Calculated properties

rev-vdW-DF2 run on α-cristobalite SiO2(101) with 4.9 single silanols per nm², band of the Hf-N stretch of N bonded to two C and Hf (mixed with the N-C stretch of CH2 bonded to C and N; the 2nd highest in wavenumber of 3 such; one mode per cell) at the reacting site after the step O-H* + Hf(NEtMe)4 → O-Hf(NEtMe)3* + HNEtMe, 1.6 nm² cell (remark: not checked against measurements; the product may have lower forms) finished: infrared intensity per cell for polarization perpendicular to the surface = 1.9 km/mol